Simulation summary

RPBE//rev-vdW-DF2 predicts that the reaction Ru(C2H5)Cp(CO)2* → RuCp(CO)2* + C2H5* on Ru(0001) precovered with 1.9 (Cp) per nm² (1.59 nm² cell) (remark: the reactant is unbound in this method, so this means little) has an activation barrier relative to the adsorbed reactant of 0.98 eV.

r2SCAN+rVV10 gives bis(cyclopentadienyl)ruthenium adsorbed on TiN(111), with a full layer of F in the places of the next N (0.93 nm² cell) (remark: not checked against measurements) a molecular adsorption energy (negative if bound) of -0.50 eV.

LAK with a full core hole on r2SCAN geometries gives an O atom (neighbours Zn at 2.02 Å (which has 3 O), Zn at 2.03 Å (4 O), In at 2.16 Å (6 O), In at 2.17 Å (6 O); 2.52 Å from the defect) at an O vacancy (charge 0; the missing O was bonded to 1 Ga and 2 Zn; nearest metals Ga at 1.5 Å, Zn at 1.5 Å, Zn at 2.2 Å, Ga at 3.2 Å and Ga at 3.6 Å) in a-InGaZnO<sub>4</sub> (remark: such values missed their lab check; a learned potential made the glass) a ΔE<sub>onset</sub> (O K-edge XAS, relative to the same atom without the defect) of 0.08 eV and a centre-of-gravity shift of the O K-edge absorption spectrum with respect to the same atom in the defect-free cell of -0.22 eV.

RPBE//rev-vdW-DF2 predicts that HCHO adsorbed on Ir(111) precovered with 13.6 F per nm² (1.03 nm² cell) (remark: the same calculation in rev-vdW-DF2 missed its lab check on clean surfaces) has a ΔE<sub>ads</sub> (negative for stable adsorption) of -0.78 eV.

r2SCAN+rVV10 on rescaled r2SCAN geometries gives hydrogen trapped by the nitrogen vacancy in ditantalum nitride (P-31m) (lowest in energy of the symmetry-distinct N sites, H–Ta coordination number 6) (remark: not checked against measurements) a binding energy E<sub>b</sub> between the vacancy and the H interstitial (zero-point vibrations omitted, positive if binding is favourable) of 0.68 eV and a trapping energy of interstitial hydrogen at the vacancy (positive if trapping is favourable, including r2SCAN zero-point energy) of 0.67 eV.

binary-encounter-Bethe (BEB) theory on Hartree-Fock orbitals with an ωB97M-V threshold gives gaseous IrI4 (name: iridium tetraiodide) (remark: not checked against measurements; its ionization threshold is unsure; Hartree-Fock's electronic state may differ from DFT's) an electron-impact ionization rate constant (Maxwellian EEDF, T<sub>e</sub> = 2 eV) of 1.2e-15 m³/s, an electron-impact ionization rate constant (Maxwellian EEDF, T<sub>e</sub> = 3 eV) of 8.4e-15 m³/s, an electron-impact ionization rate constant (Maxwellian EEDF, T<sub>e</sub> = 5 eV) of 4.8e-14 m³/s and an electron-impact ionization rate constant (Maxwellian EEDF, T<sub>e</sub> = 10 eV) of 2.1e-13 m³/s.

ωB97M-V//ωB97X-D3(BJ) gives gaseous Si(NiPr2) (name: (diisopropylamido)silicon) (remark: a ground state's spin is unsure; more diffuse functions might bind the anion more) a contribution of silicon 3p atomic orbitals to the molecular orbital holding the excess electron in the relaxed anion of 81 %, a contribution of nitrogen 2p atomic orbitals to the molecular orbital holding the excess electron in the relaxed anion of 12 %, an excess-electron MO fraction outside the free atoms' occupied AO shells (optimized anion) of 5 % and an excess-electron orbital RMS radius (optimised anion) of 2.3 Å.

DFT-PBEsol predicts that the band of the bend of OH bonded to two Hf (the higher in wavenumber of 2 such; 3 modes per cell) on hydroxylated (-111)-oriented monoclinic HfO<sub>2</sub> surface with 2.3 × 10¹⁴ terminal and 2.3 × 10¹⁴ bridging OH per cm² (cell area 1.3 nm²) (remark: not checked against measurements) has an infrared intensity per cell for polarization perpendicular to the surface of 0.0 km/mol.